Task: estimate the HISS result for normal Ga-O bond near the interface of a-HfO$_2$ on a-InGa$_3$Zn$_2$O$_8$ (2.2 Å into the amorphous InGa3Zn2O8 from interface 1, total charge 0, reaction: Ga-O + H2 → Ga-H + H-O) (remark: one path at one site in one model; the bonds that change differ from those named; not checked against measurements).
Answer: E$_{IS}$ relative to neutral site + H$_2$(g) 0.34 eV, TS energy referenced to the separated reactants, neutral site and gas-phase H$_2$ 1.73 eV and energy of the final state with respect to the neutral site plus free H$_2$ 0.14 eV

Task: estimate the r²SCAN+rVV10 result for ClF$_3$ on the clean Ta-terminated (0001) surface of θ-TaN (coverage 1.12 per nm², reacted: split into Cl (on Ta) and 3 × F (on Ta), 3 Cl-F bonds opened) (remark: this method missed its lab check; the surface is metastable, as it has a lower form).
Answer: reaction energy for chemisorption from the gas, with reaction at the surface (negative = exothermic) -17.28 eV

Task: estimate the r²SCAN+rVV10 result for Mo(CO)6 adsorbed on a full inhibitor layer of trimethoxy(propyl)silane (bound by Si(nPr)(OMe)3 → SiC5H13O2* + CH2O* + ½ H2; 2.0 per nm²), less one molecule per cell, on Mo (110), bare (cell footprint 1.54 nm²) (remark: the adsorbed molecule has taken so much charge that it has all but reacted; the inhibitors move aside, over an unknown barrier).
Answer: shortest carbon–molybdenum distance, from the molecule to the surface 2.11 Å, elevation of the precursor's Mo above the highest non-hydrogen atom of the undisturbed layer -2.8 Å and net molecular charge in the adsorbed state (Bader partitioning) -3.62 e

Q: What does r2SCAN meta-GGA give for Ge-site As at the (111) ISF in Ge (germanium) in Fd$\bar{3}$m, #227 (in the q = +1 charge state)?
A: The Bader charge on As at the site closest to the fault plane is -0.45 e, the distance between arsenic and its closest atom, for As on the site nearest the fault plane is 2.504 Å, the Q$_{Bader}$(As), far from the fault is -0.45 e and the shortest interatomic distance to As at a site far from the fault is 2.505 Å.

Q: What does ωB97M-V//ωB97X-D3(BJ) give for the gas-phase dissociative electron attachment e⁻ + BClBr2 → BBr2⁻ + Cl (remark: not checked against measurements)?
A: The thermodynamic threshold (T = 0 K) is 3.43 eV.

Q: What does HSE06 + Boltzmann transport with a constant relaxation time give for Lu$_3$Pt$_4$ in R$\bar{3}$, #148 (geometry optimized at the r²SCAN level) (remark: the same calculation in r2SCAN missed its lab check on Hall coefficients for a constant mean free path; the mean Hall coefficient's sign depends on the scattering that is assumed)?
A: The ordinary R$_H$ (B ∥ a, B → 0, 295 K) is -0.740 ×10⁻¹⁰ m³/C, the ordinary Hall coefficient R$_0$ in the low-field limit (T = 295 K, H ∥ c, negative for electrons) is -2.26 ×10⁻¹⁰ m³/C and the orientationally averaged weak-field ordinary Hall coefficient at 295 K is -1.25 ×10⁻¹⁰ m³/C.

Task: estimate the B2GP-PLYP-D3(BJ)//ωB97X-D3(BJ) result for the process YH(g) + e⁻ → Y(g) + H⁺(g) + 2e⁻ (remark: not checked against measurements; an atom's spin-orbit lowering may be too small).
Answer: thermodynamic threshold (T = 0 K) 16.32 eV

Q: What does optB88-vdW//r²SCAN+rVV10 give for the reaction O-H* + Hf(NMe2)4 → O-Hf(NMe2)3* + HNMe2 (Hf(NMe2)4 = tetrakis(dimethylamido)hafnium) at a full inhibitor layer of ethanol (bound by EtOH + OH* → C2H5O* + H2O; 3.4 per nm²), less one molecule per cell, on amorphous MoO$_3$, OH coverage 4.1 nm⁻² (native MoOx model) (cell footprint 1.46 nm²) (remark: not checked against measurements; may be too low, as electrons probably enter the slab's coarsely sampled conduction band; one patch of a glass that a learned potential made)?
A: The energy of the adsorbed products relative to the separated reactants is -3.22 eV and the energy of the separated products relative to the separated reactants is -2.07 eV.

Task: estimate the HISS result for Si substituting for N (Si$_\text{N}$) in wurtzite aluminium nitride in P6$_3$mc, #186 (total magnetic moment 2 μB for q = +1 and 1 μB for q = 0) (remark: the carrier changes its orbital on the way; such barriers missed their lab check, and real ones can be far lower).
Answer: E$_b$ (Marcus), hole capture, q = 0 1.06 eV

Q: What does r2SCAN meta-GGA give for atomic Si adsorbed on the Lu-terminated (010) facet of LuSi (structure type CrB) (most stable termination, unreconstructed) (remark: this method missed its lab check on pure metals' adatoms; this ideal face wouldn't be stable in equilibrium)?
A: The barrier height for migration along the [001] direction is 1.29 eV and the migration barrier across [001] is 2.19 eV.

Task: estimate the optB88-vdW//rev-vdW-DF2 result for the reaction Al(hfac)* → Al* + hfac* on Rh(211) (hfac: hexafluoroacetylacetonate) (remark: the same calculation in rev-vdW-DF2 missed its lab check; a much lower path may exist).
Answer: energy barrier for the surface reaction from the adsorbed initial state 1.68 eV

Task: estimate the HISS result for oxygen vacancy (V_O) close to the interface between amorphous Al$_2$O$_3$ and amorphous InGaZn$_4$O$_7$ (layer: amorphous InGaZn$_4$O$_7$, distance from interface 2: 3.8 Å, bonded atoms: 1 Ga + 1 In + 1 Zn) (remark: one site in one model; the defect moves or rebonds away from this site; a nearby site is lower; a lower state of another sort isn't counted; not converged with the cell's size; a lower structure may be missing; the same calculation in HSE06 missed its lab check).
Answer: E(+2/0) − E$_V$, with E$_V$ of amorphous InGaZn$_4$O$_7$ 2.33 eV

Q: What does scalar-relativistic r²SCAN give for an isolated neutral Ni–Tl atom pair (lowest state found, V(r)/(Z_1Z_2e²/4πε_0r)) (remark: not checked against measurements)?
A: The V(r)/[Z₁Z₂e²/(4πε₀r)] at a separation of 0.8 Å is 0.0117 and the V(r)/[Z₁Z₂e²/(4πε₀r)] at a separation of 0.9 Å is 0.00810.

Q: What does r²SCAN+rVV10 with HSE06 band edges give for the Mn interstitial (Mn$_\text{i}$) in 2H-tungsten(IV) sulfide (remark: a lower state may be missing; a charge may not be stable)?
A: The ZPL position for hole capture by a center of charge +1 is 0.98 eV, the reorganization energy for hole capture by the q = +1 defect is 0.04 eV and the full width at half maximum of the emission band at room temperature for hole capture at charge +1 is 0.10 eV.

Task: estimate the r²SCAN + harmonic transition-state theory result for H interstitial migration in Pd$_2$Si (dipalladium silicide) in P$\bar{6}$2m, #189 (tunneling neglected, direction not specified) (remark: not checked against measurements).
Answer: diffusivity of deuterium relative to protium at 100 °C 0.51, diffusivity of deuterium relative to protium at 400 °C 0.65 and diffusivity of deuterium relative to protium at 800 °C 0.69

Q: What does DFT-LDA give for HfO$_2$ + 25 at.% Ti (cation basis), orthorhombic Pbca, antipolar (zero pressure, one Hf$_{24}$Ti$_8$O$_{64}$ SQS) (remark: not checked against measurements)?
A: The ΔE vs. Pca2_1 is -13.2 meV per formula unit.

Task: estimate the r2SCAN meta-GGA result for an In atom (neighbours O at 2.07, 2.12, 2.15, 2.30 and 2.34 Å; H at 2.05 Å; nearest metal Zn at 3.04 Å; 2.05 Å from the defect) at an O vacancy holding one H (charge 0; as H on metal; the missing O was bonded to 1 In, 1 Ga and 2 Zn; nearest metals Zn at 1.7 Å, Zn at 1.9 Å, Ga at 2.2 Å, In at 2.3 Å and Zn at 2.8 Å) in amorphous In-Ga-Zn oxide (In:Ga:Zn = 1:3:6) (remark: a learned potential made the glass; it may ionize in a larger cell; this form is never the stable one in HSE06).
Answer: atomic s spin population ρ$_s$ in the PAW sphere 0.005 electrons, p contribution to the atom's net spin in its projector augmented-wave (PAW) sphere 0.005 electrons and d contribution to the atomic spin moment inside the PAW sphere 0.004 electrons

Task: estimate the scalar-relativistic Hartree-Fock result for an isolated neutral Ga–Xe atom pair (lowest state found, head-on (180° c.m. scattering), c.m. energies) (remark: not checked against measurements).
Answer: minimum approach distance at an energy of 1 eV 2.676 Å, minimum approach distance at an energy of 3 eV 2.262 Å, minimum approach distance at an energy of 10 eV 1.847 Å, minimum approach distance at an energy of 30 eV 1.504 Å, minimum approach distance at an energy of 100 eV 1.161 Å and minimum approach distance at an energy of 300 eV 0.904 Å

Task: estimate the r²SCAN+rVV10 with HSE06 band edges result for the O interstitial (O$_\text{i}$) in GeAsSe in Pnna, #52 (under the most favourable growth conditions for the dopant, Δμ_O = -2.69 eV relative to the elemental phase) (remark: a lower state may be missing; not checked against measurements).
Answer: formation energy in the 0 charge state with the Fermi level at the valence band maximum 1.80 eV, formation energy in the -1 charge state with the Fermi level at the valence band maximum 4.02 eV, formation energy in the -2 charge state with the Fermi level at the valence band maximum 5.64 eV and defect formation enthalpy with the Fermi energy at midgap 1.80 eV

Task: estimate the r²SCAN+rVV10 result for a Si atom (in Cl2HSi; bonded to H and 2 Cl, and to Si of the surface) of reacted SiHCl3 (split into Cl2HSi (on Si) and Cl (on Si)) on bare Si(100), with buckled dimers (p(2×2)) (coverage 0.85 per nm²) (remark: other products may be lower).
Answer: internuclear distance of the silicon-hydrogen bond 1.48 Å, shortest Si-Cl bond distance 2.06 Å, maximum Si–Cl bond length 2.07 Å, adsorbate–surface Si–Si bond length 2.33 Å and height along the surface normal, measured from the adsorbate-free slab's topmost heavy atom 1.8 Å

Task: estimate the r²SCAN on PBEsol geometries result for amorphous Rh80C20 (melt-quenched) (remark: some light atoms bonded to each other; not fully relaxed; a learned potential made the glass).
Answer: rough relative contribution of rhodium to the PDOS at the Fermi level 99 % and rough relative contribution of carbon to the PDOS at the Fermi level 1 %

Task: estimate the r²SCAN-D4//ωB97X-D3(BJ) result for the gas-phase dissociative ionization e⁻ + TiF3(NMe2) → TiF2(NMe2)⁺ + F + 2 e⁻ (remark: not checked against measurements).
Answer: thermodynamic threshold (T = 0 K) 13.34 eV

Q: What does r²SCAN+rVV10 give for the clean Ti(0001) surface with adsorbed methanol (undissociated, 0.84 molecules/nm²) (remark: the slab's magnetism is unchecked; the slab's magnetism is probably much exaggerated; at best metastable, as a reacted form is lower in r2SCAN+rVV10)?
A: The shortest bond from adsorbate O to surface Ti is 2.31 Å, the largest change in C-O bond length on adsorption is 0.042 Å, the largest change in O-H bond length on adsorption is 0.017 Å and the largest change in C-H bond length on adsorption is -0.006 Å.

Q: What does HSE06 ΔSCF on r²SCAN+rVV10 geometries give for a C atom (bonded to 3 H and C; one of 12 alike) of gaseous tris(N,N'-diisopropylformamidinato)indium (In(iPr-fmd)3) (free gas-phase molecule) (remark: its lab check passed, but lacked some of these elements)?
A: The carbon 1s ionisation energy referred to the vacuum level and calibrated against one measured line is 289.82 eV and the C 1s XPS peak shift in binding energy, referenced to C with 4 bonded H neighbours in CH$_4$ vapour is -1.02 eV.